DFT results

Q: What does DFT (r2SCAN) give for Mg2HfZrN4 in P2/m (+1% biaxial strain in the (001) plane)?
A: The V/N is 11.5 Å³/atom.

Q: What does PET-OMat-S+D3(BJ) (machine-learned potential) give for C₁₂H₁₂Cl₄N₂Ni in P-1, no. 2?
A: The V/N is 11.2 Å³/atom.

Q: What does Stillinger-Weber (force field) give for Cd₃Hg₂Se₂Te₃ in Cm, no. 8 (remark: without LO-TO splitting)?
A: The top zone-centre optical mode is 239 cm^-1.

Task: estimate the DFT (LDA) result for RuCoPtAl in F-43m, no. 216.
Answer: net spin moment 0.39 Bohr magnetons per atom

Q: What does r²SCANh give for Cd3PbS3Se in Amm2?
A: The strong optical absorption onset E_onset at 10 μm⁻¹ is 2.998 eV, the spectral reflectance at 589 nm is 21.02 %, the index of refraction at 589 nm is 2.694, the extinction coefficient at 589 nm is 0.000, the index of refraction at 193 nm is 2.211 and the extinction coefficient at 193 nm is 2.129.

Task: estimate the rVV10 result for C₁₆H₁₀CdN₄O₂ in P-1, no. 2.
Answer: computed electronic band gap 2.35 eV

Task: estimate the DFT (r2SCAN) result for In₄AlP₄Sb in Imm2, no. 44 (under an applied pressure of 4 GPa).
Answer: unit cell dimension a 4.131 angstrom, cell parameter along the b axis 4.131 angstrom, cell parameter along the c axis 29.11 angstrom, density ρ 4.893 g cm⁻³, mean nearest-neighbour distance 2.497 angstrom and minimum first-shell distance around Sb 2.713 angstrom

Q: What does SevenNet-0 (machine-learned potential) give for CuSbAs₂ in I-42d, no. 122 (remark: without LO-TO splitting)?
A: The top zone-centre optical mode is 201 cm^-1.